Simulation summary

MS2 gives B2 HfCo a local spin moment on Hf of 0.12 μB and a local spin moment on Co of 1.30 μB.